DFT results

YGa$_{2}$Sb in P4/mmm, arsenic replacing antimony, 1/8 substitution by PBEsol -> substitution energy -0.14 eV
RuRhPt$_{2}$Al$_{4}$ in P4mm, gold replacing ruthenium, 1/4 substitution by PET-OMat-S (machine-learned potential) -> substitution energy 1.30 eV
In$_{3}$PAs$_{2}$ in P2$_{1}$, germanium replacing indium (site 2 of 3), 1/12 substitution by PET-MAD-S 1.6+D3(BJ) (machine-learned potential) -> substitution energy 1.05 eV
Ti$_{5}$Hf$_{2}$C$_{2}$N$_{5}$ in P$\bar{1}$, oxygen replacing nitrogen (next to 6 Ti), 1/10 substitution by HSE06 -> substitution energy -1.50 eV
epsilon-InSe, gold replacing indium (site 2 of 2), 1/16 substitution by r2SCAN (remark: doubtful: it includes the strain energy of another functional's geometry) -> substitution energy 2.09 eV
ScCu$_{4}$Sn in F$\bar{4}$3m, lithium replacing copper, 1/16 substitution by GAM (remark: doubtful: it includes the strain energy of another functional's geometry) -> substitution energy 0.40 eV
Ga6AlP2As5 in Cm, Si substituting for Ga (site 6 of 6), 1 in 12 by SG4 (remark: doubtful: it includes the strain energy of another functional's geometry) -> substitution energy 1.22 eV
In$_{2}$PbCl$_{2}$Br$_{2}$ in P$\bar{1}$, tin replacing lead, 1/5 substitution by PET-OMAD-S (machine-learned potential) (remark: doubtful: it includes the strain energy of another functional's geometry) -> substitution energy 0.41 eV
K$_{2}$MgH$_{4}$Cr$_{2}$O$_{10}$ in P$\bar{1}$, bromine replacing oxygen (site 3 of 5), 1/20 substitution by MS-PBEl (remark: doubtful: it includes the strain energy of another functional's geometry) -> substitution energy 2.06 eV
Tl$_{2}$AlF$_{5}$ in Cmcm, zinc replacing thallium, 1/8 substitution by MACE-MPA-0 (machine-learned potential) (remark: doubtful) -> substitution energy 1.90 eV
V$_{3}$Mo$_{5}$N$_{8}$ in P$\bar{3}$m1, sulfur replacing nitrogen (next to 3 Mo and 3 V), 1/16 substitution by r2SCAN -> substitution energy 1.26 eV
Ba2Mg4GaSn3 in C222, Cd substituting for Mg (site 2 of 3), 1 in 12 by PBEsol -> substitution energy 0.19 eV
scheelite-type BaWO$_{4}$ in I4$_{1}$/a, hafnium replacing tungsten, 1/8 substitution by HSE06 -> substitution energy 3.52 eV
Sc5CSe4 in I4/m, Br substituting for Se, 1 in 12 by LDA (remark: doubtful: it includes the strain energy of another functional's geometry) -> substitution energy 0.85 eV
Cs$_{2}$SnCl$_{2}$At$_{2}$ in I4/mmm, bismuth replacing tin, 1/5 substitution by r2SCAN+D3(BJ) (remark: doubtful) -> substitution energy 1.46 eV
V$_{2}$Mo$_{2}$Ge$_{3}$Si$_{5}$ in Amm2, iron replacing vanadium (next to 3 Ge and 7 Si), 1/6 substitution by r2SCAN -> substitution energy 1.50 eV